formula  space group  case  method  result
KNaTeBr₆  P312  Arᵢ×, 27 atoms/cell  DFT-r2SCAN  maximum displacement of a host atom from its unrelaxed position 0.707 Å
perovskite cesium calcium hydride  -  -  vdW-DF  νH 0.164; polycrystalline P-wave velocity 4.103 km/s; shear sound speed (polycrystalline) 2.602 km/s; Debye temperature from elastic constants 311.0 K